Calculated properties

compound  space group  system  theory  remark  result
Mg3AlB8 (magnesium aluminum boride)  P6/mmm, hexagonal  neutral interstitial H (H_i), 48-atom supercell, elemental reference states  PET-MAD-S 1.6 (machine-learned potential)  -  defect formation energy 0.89 eV
Mg-Pt compound Mg2Pt  I4/mcm, tetragonal  (101) surface plane, 14.7 Å thick  r2SCAN+SOC  -  surface energy 1.24 J/m²
Al4NP3  Amm2  Pb substituting for Al (next to 4 P), 1 in 24  GGA-PBEsol  doubtful  substitution energy 2.47 eV
Br4H2LiRb  I222, orthorhombic  -  PBEsol+D3  -  energy of formation -1.33 eV per atom
Ni-Cu-In compound Ni4Cu3In3  P-3m1, trigonal  Cu-site Au (Au_Cu) (6-fold site), 1 of 9 replaced  r²SCAN  -  density of states within about 0.4 eV of the Fermi level 0.545 states/eV per atom
T′-lanthanum cuprate  I4/mmm, tetragonal  Cu-site Te (Te_Cu), 1 of 5 replaced  r²SCAN  -  lattice constant a 4.035 Å; lattice constant c 12.66 Å; mean distance from the doped site to its 4 nearest neighbours 2.176 Å; change in volume per atom 2.496 %
Tb-Ni-Au compound TbNi4Au  F-43m, cubic  neutral antisite Ni on the Au sublattice (Ni_Au), periodic cell with 24 atoms  GGA-PBEsol  -  mean outward shift of the defect site's first shell of neighbours -0.030 Å; largest shift of a host atom 0.051 Å
Ag2ZnIn2S5 (silver zinc indium sulfide)  Cm, monoclinic  (010) surface plane, 4.0 Å thick  r²SCAN  -  mean distance to the nearest neighbour 2.353 Å; distance between the film's outermost nuclei 2.807 Å; shortest distance between two atoms 2.252 Å
Ca-Y-Zn compound CaYZn4  Immm, orthorhombic  (100) surface plane, 4.4 Å thick  HSE  -  computed band gap 0.00 eV
Sc3Sb2S  P-3m1  (10-10) surface, 13.6 Å film  r²SCAN  -  work function 3.54 eV
Mn2Co21B6  Fm-3m  Ga substituting for B, 1 in 6  GGA-PBEsol  -  substitution energy 2.72 eV
N2Sc4Se3  C2/m, monoclinic  -  HSE  -  energy of formation -1.95 eV per atom
Ca-Pd-In-Sn compound CaPd4In2Sn  R-3m, rhombohedral  -  GGA-PBEsol  -  density of states within about 0.4 eV of the Fermi level 0.352 states/eV per atom
half-Heusler RuSbV  -  Ru-site Os (Os_Ru), 1 of 8 replaced  HSE  -  computed widest gap near the Fermi level 1.133 eV; computed gap between filled and empty levels 1.133 eV
ZnInAlTe4 (zinc indium aluminum telluride)  I-4, tetragonal  In-site Pb (Pb_In), 1 of 8 replaced  r²SCAN  -  lattice constant a 6.221 Å; lattice constant c 11.99 Å; mean distance from the doped site to its 4 nearest neighbours 2.997 Å; change in volume per atom 0.774 %
Sc-Au-Zn-In compound ScAuZnIn  F-43m, cubic  (110) surface plane, 9.4 Å thick  HSE  doubtful: it includes the strain energy of another functional's geometry  surface energy 0.93 J/m²